First-principles data

Within DD-PBE0 on HSE06 geometries, a complex of a hydrogen interstitial and a substitutional tantalum impurity at the hafnium site in orthorhombic HfO2 [Pca2_1, orthorhombic] (charge -1, spin 1/2, about C1 symmetry, nucleus: Hf with 7 O at 2.06 to 2.25 Å, 3.67 Å from the atom with the most spin) (remark: the electron may be partly the host's own) is found to have an atomic spin population (Voronoi partitioning) of 0.003 electrons.